r2SCAN meta-GGA run on ZnPdGd (P6̄2m) (remark: metallic, and in good metals electrons carry most of the heat) finished: bulk over shear modulus = 3.20, longitudinal sound speed = 3.79 km/s, transverse sound speed = 1.78 km/s, mean sound speed = 2.00 km/s, Debye temperature = 220 K, minimum lattice thermal conductivity = 0.56 W/(m K)
r2SCAN meta-GGA run on Sn₆Pd₄Sr (I4̄2m) finished: field gradient Vzz (Sr) = 6.90 ×10²¹ V/m², field gradient's asymmetry (Sr) = 0.00, quadrupole coupling size (Sr) = 50.9 MHz, highest NQR line (Sr) = 8.48 MHz, field gradient Vzz (Pd) = -1.70 ×10²¹ V/m², field gradient's asymmetry (Pd) = 0.21
r2SCAN meta-GGA run on Al₅CuFe₄ (P4/mmm) finished: mean Bader charge (Fe) = -1.70 e, mean Bader charge (Cu) = -1.25 e, mean Bader charge (Al) = 1.61 e
r2SCAN meta-GGA run on CoFeHf₂ (P4/mmm) finished: computed band gap = 0.00 eV
r2SCAN+U run on ZnFeC₂O₆ (P1̄) finished: energy above hull = 0.0 meV/atom, density = 4.19 g/cm³
r2SCAN meta-GGA run on AuPd₅Fe₄ (P4/mmm) finished: colour CIELAB (L*) = 82, colour CIELAB (a*) = 1, colour CIELAB (b*) = 3, colour CIELAB (C*) = 3
r2SCAN meta-GGA run on SnZn₂Mg₅ (I4/mcm) finished: reflectance (450 nm) = 75 %, reflectance (550 nm) = 76 %, reflectance (633 nm) = 77 %, reflectance (650 nm) = 77 %
r2SCAN meta-GGA run on Au₃Cu₂Ge (P4/mmm) finished: permittivity at 633 nm (ε1) = -16, permittivity at 633 nm (ε2) = 15
r2SCAN meta-GGA run on TiCrCuS₄ (P2) finished: magnetic moment = 0.00 μB per atom
r2SCAN meta-GGA run on Zr2Ta3Fe (R-3m) finished: sizes of spin moments (with spin-orbit coupling, Fe) = 1.59 μB
r2SCAN meta-GGA run on Al₂MnMo (P4mm) finished: unscreened plasma energy of free electrons = 2.55 eV, least unscreened plasma energy over polarisations = 1.78 eV, lowest plasmon = 19.91 eV, sunlight absorbed by an opaque piece = 45 %, daylight through a 10 nm film = 13 %, width of hyperbolic range = 0.12 eV
r2SCAN meta-GGA run on Ca3PtGa3 (C2/m) finished: computed band gap with spin-orbit coupling = 0.00 eV